Simulation summary

Q: What does r²SCAN+rVV10 give for the H-MoSTe/WSe2 van der Waals bilayer with AbA CbC stacking (Janus monolayer on top, ordered S-Mo-Te upward) (site order bottom to top, uppercase = anion, coherently strained layers) (remark: not checked against measurements)?
A: The zone-center VBM energy with the top-side vacuum level set to zero is -3.821 eV, the VBM weight on layer 1 from the bottom is 64 %, the VBM weight on layer 2 from the bottom is 36 %, the conduction-band minimum (CBM) located 0.56 of the way from Γ to K, measured from the upper-surface vacuum level is -3.333 eV, the layer 1 character of the conduction-band minimum (bottom layer = 1) is 2 % and the layer 2 character of the conduction-band minimum (bottom layer = 1) is 98 %.